DFT-LDA gives Sc6In3PN2 (C2/m) (remark: doubtful: it includes the strain energy of another functional's geometry) an E_mix (ref. Sc2InN and Sc2InP, both R-3m) of 30.76 meV atom⁻¹.